Simulation summary

A defect pair of a native O interstitial and substitutional Cl on the O site (O_i–Cl_O) in monoclinic ZrO2 in P21/c (charge -2, spin 1/2, on the O site with 3 Zr at a mean 2.09 Å, about C1 symmetry, nucleus: Zr with 7 O at 2.06 to 2.28 Å, 3.15 Å from the atom with the most spin) was studied in DD-PBE0 on HSE06 geometries (remark: hardly checked against measurements for such a metal; the orbital term is left out, and may be large; the isotropic part lacks core polarization), where its axial ⁹¹Zr hyperfine coupling b (A∥ = a + 2b) equals -5.90 MHz.
Within HSE, a defect pair of substitutional N on the O site and substitutional La on the Zr site (N_O–La_Zr) in ZrSiO4 in I41/amd (charge +1, spin 1/2, about C1 symmetry, nucleus: Zr with 8 O at 2.08 to 2.33 Å, 4.25 Å from the atom with the most spin) (remark: a lower, rearranged state exists; the isotropic part lacks core polarization) is found to have an axial ⁹¹Zr hyperfine coupling b (A∥ = a + 2b) of -2.39 MHz.